Q: What does HSE06+BSE give for the barium lanthanum oxide BaLa₂O₄ in Cmcm?
A: The n at 589 nm including e–h interaction is 2.105.

Q: What does r2SCAN+D3(BJ)-ATM give for TiCs₂IBr₄Cl in I4mm?
A: The ε∞ (isotropic average) is 3.809 and the zero-frequency electronic refractive index (directional average) is 1.952.

Q: What does LDA give for ZnCd₄SeTe₄ in I4̄m2?
A: The enthalpy of formation is -0.4 eV/atom.

Q: What does r²SCAN give for Sr₆S₅Te in C2/m?
A: The volume is 29 A^3/atom.

Q: What does WC give for the potassium lithium yttrium iodide K₂LiYI₆ in R3?
A: The reciprocal of the direction-averaged inverse hole effective mass is 1.786 m₀.

Task: estimate the PBEsol+SOC result for Mn₅Al₃ intermetallic in Im3̄m.
Answer: magnetization M 1.7 μB/atom

Q: What does PET-MAD-S 1.6 (machine-learned potential) give for the zirconium rhodium gallium germanide Zr₃RhGa₃Ge₂ in P6̄2m?
A: The enthalpy of formation is -0.7 eV/atom.

Q: What does EAM (force field) give for AgNi₅ intermetallic in Pmmm (remark: without LO-TO splitting)?
A: The maximum zone-center phonon frequency (no LO-TO splitting) is 294 cm⁻¹.